DFT results

Crystal  Symmetry  System  experiment  Method  Remark  Result
K2Cu2SnTe4  Ibam  (110) surface  -  r2SCAN+rVV10  -  surface energy γ 0.27 J m⁻²
Sc8As4S3  C2/m  -  -  r²SCAN  -  cell volume per atom 20.1 Å³ per atom
CeTiGe  I4/mmm  -  -  r²SCAN  -  cell volume per atom 22.9 Å³ per atom
SrGe₃  I4/mmm  -  -  r²SCAN  -  formation energy -0.29 eV atom⁻¹
K5BaTaP4  Cc  -  -  HSE  -  formation energy -0.69 eV atom⁻¹
SrHf(PO₄)₂  C2/m  -  -  r²SCAN  -  formation energy -3.08 eV atom⁻¹
Fe3Ni3Pt2  Fmmm  -  -  r²SCAN  -  formation energy -0.23 eV atom⁻¹
ε-Ag₂V₄O₁₁  -  -  -  the study of doping limits (r2SCAN, against HSE06's band edges)  -  E_C − E_F at the n-type doping limit -0.42 eV; p-type doping limit above the VBM 0.94 eV; lower of the two doping limits, each measured into the gap from its band edge -0.42 eV
CuZn3Ni36O40  P-1  -  -  HSE  the magnetic order is undecided  highest magnetic moment on any atom 1.69 Bohr magnetons; magnetization 0.11 T
Y4InTe3  Cmmm  (010) surface  -  BEEF-vdW, on RPBE's structures  -  BEEF-vdW hydrogen adsorption energy E_ads -0.20 eV
Zr₃GeO₈(001)  I4̄2m  -  -  r2SCAN+rVV10  -  electron affinity χ from a semilocal functional 3.38 eV; ionisation energy I at the semilocal level 7.97 eV
NdNi₂Ge₂(103)  I4/mmm  -  -  RPBE  -  DFT (RPBE) adsorption energy for O* -0.70 eV; E_ads of CO (RPBE) -1.19 eV; ΔE_O* − ΔE_CO* from RPBE 0.49 eV
Ca₂YSbO₆  R3̄  -  -  DD-r2SCANH with spin-orbit coupling  -  DD-r²SCANH direct–fundamental gap difference E_g,dir − E_g 0.29 eV
YAs₁₅O₂₄  Pm  -  -  r²SCAN  -  smallest energy separation to the next band among states near the valence band maximum 0.09 eV; hole effective mass in the lightest direction 7.28 m_0; magnitude of the exchange splitting of the valence band edge 0.00 eV; energy separation to the next band at the valence band maximum 0.27 eV
Lu₇Bi₈AlO₃₂(113̄)  C2  -  -  r²SCAN  may be polar  surface energy γ 1.08 J m⁻²
MgPd₈H₆(21̄0)  P1̄  -  -  r²SCAN  -  electron work function 5.09 eV
Y₃Si₅ON₉  Pbcm  -  -  r2SCAN, with faces that a learned potential relaxed and DFT didn't  -  5 nm particle formation energy from slabs optimized with a machine learning potential rather than DFT -1.542 eV atom⁻¹
Ag₂InBS₄  I4̄  -  -  r2SCAN+rVV10  -  magnetization M 0.00 μB per atom
Ni32B24C  C2  no spin  -  r²SCAN  -  cell volume per atom 8.3 Å³ per atom
Sc₅Pt₃  P6₃/mcm  -  -  r²SCAN  -  formation energy -1.09 eV atom⁻¹
RbCd₄As₃(101̄4)  R3̄m  -  -  the study of adsorption in HSE06 (starting from r2SCAN's structures)  -  CO adsorption energy (HSE06) -0.06 eV
La2Ni4GeSb3  P4mm  (112) surface  -  r²SCAN  -  r²SCAN adsorption energy E_ads of molecularly adsorbed H₂O -0.87 eV
NaZnAs  P4/nmm  -  -  r²SCAN  -  density 4.48 g/cm³; energy above the lowest-energy combination of other phases -94 meV/atom; energy of cohesion 2.35 eV atom⁻¹
ordered CdSe₀.₅S₀.₅  Pna2₁  -  -  HSE  -  computed band gap 1.84 eV
SnGe₂O₆  C2/c  -  -  r²SCAN  -  density 4.99 g/cm³; energy above the lowest-energy combination of other phases 87 meV/atom; energy of cohesion 4.83 eV atom⁻¹
SrAg₂Se₂  P3̄m1  -  -  r²SCAN  -  density 6.17 g/cm³; energy above the lowest-energy combination of other phases 1 meV/atom; energy of cohesion 3.55 eV atom⁻¹
Bi₂Sn₅S₈  P3̄m1  -  -  HSE06+D3  -  cell volume per atom 23.9 Å³ per atom
CeTi₂O₆  C2/c  neutral V_Ti, Ti-rich  -  r²SCAN  -  formation energy E_f 13.21 eV
MgBe₁₅Se₈S₈  Fmm2  -  -  r2SCANh  -  computed band gap 3.49 eV
BaBe(PO4)F  Cc  -  -  r2SCAN+rVV10  -  formation energy -3.23 eV atom⁻¹
IrTe2  P-3m1  -  density = 10.3 g/cm³ (X-ray density)  r2SCAN+rVV10  -  density 10.17 g/cm³; energy above the lowest-energy combination of other phases 37 meV/atom; energy of cohesion 4.51 eV atom⁻¹; density of states at the Fermi level 0.57 per eV per atom
LaNi2GeAs  P4/nmm  -  -  r²SCAN  -  modulus of elasticity in shear 62 GPa; E-modulus 160 GPa